PBE run on ordered PbS0.5Se0.5 (R-3m, rhombohedral), (11-20) surface plane, 8.6 Å thick layer finished: E_vac − E_VBM = 4.69 eV
PBEsol run on InSc2BN4 (Cm, monoclinic), (0 1 0) surface plane, 5.2 Å thick layer (remark: doubtful: the cells may differ in a second way, such as a distortion that only some of them made, so their differences needn't come from the stated change) finished: electron affinity χ = 3.32 eV